{"formula": "Al₂Ni", "sg": "Immm, no. 71", "case": "(100) facet, 6.2 Å film", "xc": "MEAM (force field)", "surface energy [J/m²]": 1.56}
{"formula": "CaPSe₃", "sg": "P2₁/c, no. 14", "case": "(100) facet, 11.3 Å film", "xc": "DFT-r2SCAN", "remark": "doubtful: it includes the strain energy of another functional's geometry", "surface energy [J/m²]": 0.25}
{"formula": "ZrCuP₂", "sg": "P4/nmm, no. 129", "case": "(100) facet, 3.6 Å film", "xc": "PET-OMAD-S (machine-learned potential)", "surface energy [J/m²]": 1.48}
{"formula": "AlSiO₃", "sg": "P3̄1m, no. 162", "case": "(101̄0) facet, 8.2 Å film", "xc": "DFT-PBEsol", "surface energy [J/m²]": 1.46}
{"formula": "Cu₂Ag₅", "sg": "C2/m, no. 12", "case": "(100) facet, 9.5 Å film", "xc": "DFT-PBEsol", "surface energy [J/m²]": 1.34}
{"formula": "PtGeTe", "sg": "P213", "case": "(001) surface, 15.6 Å film", "xc": "DFT-HSE06", "remark": "doubtful: it includes the strain energy of another functional's geometry", "surface energy [J/m²]": 0.81}
{"formula": "In₂IrO₆", "sg": "P4₂/mnm, no. 136", "case": "(001) facet, 9.8 Å film", "xc": "MACE-MPA-0 (machine-learned potential)", "surface energy [J/m²]": 1.21}
{"formula": "In5Se", "sg": "Cm", "case": "(010) surface, 3.8 Å film", "xc": "SOGGA", "remark": "doubtful: it includes the strain energy of another functional's geometry", "surface energy [J/m²]": 0.50}
{"formula": "RuPtNi3Al5", "sg": "P4mm", "case": "(110) surface, 8.4 Å film", "xc": "vdW-DF2", "remark": "doubtful: it includes the strain energy of another functional's geometry", "surface energy [J/m²]": 1.05}
{"formula": "Ca5Mg", "sg": "P-6m2", "case": "(11-20) surface, 3.8 Å film", "xc": "DFT-r2SCAN", "surface energy [J/m²]": 0.53}
{"formula": "SrMg6La5", "sg": "Immm", "case": "(100) surface, 8.3 Å film", "xc": "DFT-PBEsol", "surface energy [J/m²]": 0.81}
{"formula": "FeMn₃", "sg": "P6₃/mmc, no. 194", "case": "(101̄1) facet, 11.5 Å film", "xc": "MS1", "remark": "doubtful: it includes the strain energy of another functional's geometry", "surface energy [J/m²]": 3.49}
{"formula": "WV₈", "sg": "I4/mmm, no. 139", "case": "(101) facet, 8.5 Å film", "xc": "DFT-PBEsol", "surface energy [J/m²]": 2.95}
{"formula": "SrNiGe2", "sg": "R-3m", "case": "(11-20) surface, 6.0 Å film", "xc": "MACE-MPA-0 (machine-learned potential)", "surface energy [J/m²]": 0.75}
{"formula": "fluorite CaF₂", "case": "(311) facet, 21.2 Å film", "xc": "r²SCAN+D4", "surface energy [J/m²]": 1.18, "observed": "CaF2 (Fm-3m): surface energy = 0.45 J/m² (298 K)"}
{"formula": "SnMg₇", "sg": "I4/mmm, no. 139", "case": "(100) facet, 6.7 Å film", "xc": "BEEF-vdW", "remark": "doubtful: it includes the strain energy of another functional's geometry", "surface energy [J/m²]": 0.76}
{"formula": "Ag₂Te₃", "sg": "Immm, no. 71", "case": "(001) facet, 5.0 Å film", "xc": "HISS", "remark": "doubtful: it includes the strain energy of another functional's geometry", "surface energy [J/m²]": 0.34}
{"formula": "Y4Au3Zn", "sg": "P4/mmm", "case": "(110) surface, 12.6 Å film", "xc": "DFT-HSE06", "remark": "doubtful: it includes the strain energy of another functional's geometry", "surface energy [J/m²]": 1.08}
{"formula": "Cu₃Ag₅", "sg": "C2/m, no. 12", "case": "(100) facet, 13.5 Å film", "xc": "DFT-HSE06", "remark": "doubtful: it includes the strain energy of another functional's geometry", "surface energy [J/m²]": 1.02}
{"formula": "TaMo2C", "sg": "P63/mmc", "case": "(11-20) surface, 6.0 Å film", "xc": "DFT-PBEsol", "surface energy [J/m²]": 3.08}
{"formula": "AuIn8", "sg": "I4/mmm", "case": "(100) surface, 9.8 Å film", "xc": "DFT-PBEsol", "surface energy [J/m²]": 0.44}
{"formula": "VTi₃C₂Sb₂", "sg": "P3m1, no. 156", "case": "(112̄0) facet, 4.8 Å film", "xc": "PET-OMAD-S (machine-learned potential)", "surface energy [J/m²]": 1.99}
{"formula": "Ca₂BN₂F", "sg": "Pnma, no. 62", "case": "(001) facet, 5.0 Å film", "xc": "HISS", "remark": "doubtful: it includes the strain energy of another functional's geometry", "surface energy [J/m²]": 1.21}
{"formula": "PbAg₂Br₄", "sg": "C2/m, no. 12", "case": "(110) facet, 12.7 Å film", "xc": "DFT-PBEsol", "surface energy [J/m²]": 0.11}